Calculated properties

Q: What does r2SCAN+rVV10 give for Ce-substituted Pbca Hf₀.₅Zr₀.₅O₂ (antipolar orthorhombic), Ce/(all cations) = 6.25% (film constrained in plane to the (111) net of the polar phase, biaxially strained by +2%, own lowest-energy orientation, alloy modeled by one Hf₁₅Zr₁₅Ce₂O₆₄ SQS)?
A: The mean Ce charge state from Bader partitioning, positive for electron loss is 2.42 e, the mean Hf charge state from Bader partitioning, positive for electron loss is 2.73 e, the mean Zr charge state from Bader partitioning, positive for electron loss is 2.69 e and the mean O charge state from Bader partitioning, positive for electron loss is -1.35 e.